C on O's site next to interstitial H in beta-Ga2O3 (space group C2/m) (on the O site with 3 Ga neighbours at a mean 1.91 Å, net spin 0 μB at charge +1 and 1 μB at charge 0, in a metastable form at charge +1) was studied in HSE06 (remark: a lower electronic state was found; one charge is never the lowest (negative U); one vibration describes it poorly; from an extrapolated curve; such values missed their lab check), where its Huang-Rhys parameter for charge state 0, from the relaxed geometry of charge state +1 equals 57. W_i in sapphire (Al2O3) (μ_tot(q = 0) = 0 μB, μ_tot(q = -1) = 1 μB) was studied in HISS (remark: a lower electronic state was found; one charge is never the lowest (negative U); one vibration describes it poorly; from an extrapolated curve; such values missed their lab check), where its Huang-Rhys parameter for charge state -1, from the relaxed geometry of charge state 0 equals 53.